Simulation summary

| compound | symmetry | system | functional | remark | result | lab value |
|---|---|---|---|---|---|---|
| K2Hg7 | P-3m1 | - | MACE-MPA-0 (machine-learned potential) | - | mean atomic volume 32 Å³/atom | - |
| GeSi5N8 | R-3m | C substituting for N (next to 4 Si), 6.25% C | DFT-PBE | doubtful | net spin magnetisation per cell 0.120 Bohr magnetons; maximum local spin moment 0.024 Bohr magnetons | - |
| Sn3SiC4 | P-43m | - | DFT (LDA) | - | Vickers hardness predicted by an empirical model 15.96 GPa; longitudinal wave speed c_L in a polycrystal 6.888 km s⁻¹; transverse wave speed c_T in a polycrystalline solid 4.072 km s⁻¹; θ_D from the mean sound velocity 556.2 K | - |
| Ca2SbCl(11-20) | P3m1 | 11.4 Å thin film | DFT-PBEsol | - | E_surf 0.5 J m⁻² | - |
| Co2ZrSi2(100) | I4/mmm | 5.6 Å thin film | revPBE | - | work function 4.1 eV | - |
| CoAgCu2 | P-6m2 | - | DFT-PBEsol | - | bulk modulus 160 GPa | - |
| InI | Cmcm | (001) surface, 7.0 Å film | DFT-HSE06 | - | ionization potential (IP) 5.6 eV | - |
| Ga4TeSSe2 | P3m1 | iodine dopant on a sulfur site (IS), site fraction 1/4 | r2SCAN+D3(BJ)-ATM | doubtful | net spin magnetisation per cell 0.111 Bohr magnetons; maximum local spin moment 0.005 Bohr magnetons | - |
| BiSbBr6 | R3 | - | r2SCAN+rVV10 | - | m_e* 0.67 m_e | - |
| WVS2Se2 | P3m1 | neutral selenium on the sulfur site (Se_S) (next to 3 V), pure-element reservoirs, 24-atom supercell | vdW-DF-cx | doubtful: it includes the strain energy of another functional's geometry | defect formation enthalpy ΔH_f 0.6 eV | - |
| O3-type NaCrS2(11-20) | - | 8.8 Å thin film | BLYP | - | maximum local spin moment 2.929 Bohr magnetons | - |
| GeSiO4(001) | P21 | 21.1 Å thin film | HSE06@PBE | - | electron affinity 4.9 eV | - |
| Sc2In(10-10) | P63/mmc | 8.6 Å thin film | DFT-PBEsol | - | density of states within about 0.2 eV of the Fermi energy 0.992 states/eV per atom | - |
| WMoC2 | P-3m1 | - | DFT-PBEsol | - | density of states within about 0.2 eV of the Fermi energy 0.348 states/eV per atom; mean Fermi speed 3.778 10⁵ m/s | - |
| 1T-SnSe2 | P-3m1 | sheet, 1 layer | HSE03 | - | computed energy band gap 1.2 eV | bulk SnSe2 (CdI2 type (C6), P-3m1): band gap = 1.0 eV (indirect) |
| ScLiSn | F-43m | neutral missing scandium atom (VSc), supercell of 24 atoms | DFT-PBE | - | average outward breathing displacement of the defect's nearest neighbours -0.862 Å; largest displacement magnitude among host-lattice atoms 0.862 Å | - |